Simulation summary

1. sinoite (Si2ON2), P-on-O substitution (P_O): r2SCAN number of unpaired electrons in the +3 charge state 0.0, number of unpaired electrons in the +2 charge state 1, number of unpaired electrons in the +1 charge state 0.0, number of unpaired electrons in the 0 charge state 1, number of unpaired electrons in the -1 charge state 0.0, on-site magnetic moment of P in the +2 charge state, integrated over the PAW sphere 0.39 Bohr magnetons
2. GaN, P–B defect pair (P_N–B_Ga), charge 0, atom: B with 3 N at 1.64 to 1.65 Å and 1 P at 1.96 Å, part of the defect: PBEsol ΔSCF on r²SCAN geometries (remark: such values missed their lab check, which had only other elements) B 1s core-level shift with respect to B_Ga in the 0 charge state -0.70 eV
3. clean copper (111) surface, reaction Cl* + SiMe3* → SiMe3Cl (ligand's removal by a reducing agent's fragment; following SiMe3Cl → SiMe3* + Cl*; the grafted Si is bonded to three Cu of the surface), lateral cell area of 0.88 nm²: r²SCAN+rVV10 (remark: not checked against measurements) Ea 1.44 eV, reverse activation energy from the adsorbed products 0.97 eV
4. amorphous form of InGaZnO4, O atom (bonded to 1 In, 1 Ga and 2 Zn at 1.85 to 2.35 Å), defect-free, melt-quenched sample 3: LAK on r²SCAN geometries (remark: such values missed their lab check; a learned potential made the glass) ¹⁷O quadrupole coupling constant (C_Q) -2.68 MHz
5. gaseous In(OMe), name: methoxoindium: binary-encounter-Bethe (BEB) theory on Hartree-Fock orbitals with an ωB97M-V threshold (remark: not checked against measurements) total ionization cross section at an incident electron energy of 10 eV 0.256 Å², total ionization cross section at an incident electron energy of 12 eV 0.836 Å², total ionization cross section at an incident electron energy of 15 eV 1.84 Å², total ionization cross section at an incident electron energy of 20 eV 3.59 Å², total ionization cross section at an incident electron energy of 30 eV 5.97 Å², total ionization cross section at an incident electron energy of 50 eV 8.18 Å²
6. gaseous SiMe2Cl2, name: dichlorodimethylsilane: ωB97X-D3(BJ) Si Hirshfeld charge 0.37 e, Hirshfeld charge on each CH3 ligand -0.06 e, Hirshfeld net atomic charge on each chlorine -0.13 e
7. bare Ru(0001) slab, C atom (bonded to 3 H and N; one of 8 alike) of intact adsorbed Mo(NMe2)4, adsorbed at a surface density of 0.99 × 10¹⁴ per cm²: RPBE ΔSCF on r²SCAN+rVV10 geometries (remark: its lab check passed, but had no case like this) C 1s BE (vs. EF, one-point calibration to experiment) 285.46 eV
8. the gas-phase dissociative electron attachment e⁻ + GeMe3(SMe) → GeMe3⁻ + SMe: B2GP-PLYP-D3(BJ)//ωB97X-D3(BJ) (remark: not checked against measurements) thermodynamic threshold energy at 0 K 2.23 eV
9. aniline adsorbed on bare NiSi(010), in the setting Pnma, whose b is the shortest axis, coverage 0.89 per nm², intact: r²SCAN+rVV10 (remark: not checked against measurements; the thin slab distorts; the surface is metastable, as it has a lower form) energy of adsorption, negative when adsorption is favorable -2.29 eV
10. the gas-phase dissociation TiH3Cl → TiH2Cl + H: B2GP-PLYP-D3(BJ)//ωB97X-D3(BJ) (remark: not checked against measurements) BDE at 0 K 2.25 eV
11. the gas-phase dissociative electron attachment e⁻ + AlH2(SH) → AlH2 + SH⁻: B2GP-PLYP-D3(BJ)//ωB97X-D3(BJ) (remark: not checked against measurements) thermodynamic threshold energy at 0 K 1.89 eV
12. reaction WFCl4(g) → WCl4(g) + F(g): PBE0-D3(BJ)//ωB97X-D3(BJ) (remark: not checked against measurements) BDE at 0 K 4.23 eV
13. non-crystalline In–Ga–Zn oxide with [In]:[Ga]:[Zn] = 10:1:1, O atom (bonded to 2 In and 1 Ga; 3.20 Å from the defect) at an O vacancy (charge 0; the missing O was bonded to 2 In and 1 Ga; nearest metals Ga at 1.8 Å, In at 2.1 Å, In at 2.6 Å, In at 3.1 Å and In at 3.2 Å): r2SCAN (remark: not checked against measurements; a learned potential made the glass; it may ionize in a larger cell; with the core hole its sign may differ) initial-state chemical shift of the O 1s binding energy from its mean in the defect-free film -0.14 eV, initial-state ΔBE(O 1s) vs. the same atom without the defect 0.00 eV
14. Si, Ni at a substitutional site (Ni_Si), charge +1, spin 1/2, about C3v symmetry, nucleus: Si with 1 Ni at 2.29 Å and 3 Si at 2.35 to 2.39 Å, 2.29 Å from the atom with the most spin, mean of 3 alike: DD-PBE0 on HSE06 geometries (remark: sensitive to the k-mesh; rough, as it's sensitive to the k-mesh; the isotropic part lacks core polarization) isotropic part of the ²⁹Si hyperfine tensor -7.50 MHz, anisotropic HF interaction constant b for ²⁹Si (defined by A∥ = a + 2b) -3.34 MHz
15. the aqueous cleavage of the Zn-O bond of Zn(OH)(H2O)2-OSn(OH)3 (a cluster model of an oxide of In, Ga, Zn or Sn, such as IGZO or ITO) by oxalic acid, 3 further explicit waters, etchant at 1 mol/L, a path on which the metal first binds the new group: LC-ωPBE-D3(BJ)/SMD//B3LYP-D4 (remark: this method missed its lab check; the vibrations don't confirm a saddle; includes the metal's uptake of water; the metal may hold too few waters; forms with a further bridge, which can be much lower, were left out) relative free energy of TS2 at 25 °C (Zn-O bond formation, separated reactants taken as zero) -98.1 kJ mol⁻¹
16. CH3CHCH2 adsorbed on the Mo(321) surface: rev-vdW-DF2 (remark: this method missed its lab check) Ead (negative = bound) -1.77 eV, energy of formation from CH4(g) and H2(g) 1.06 eV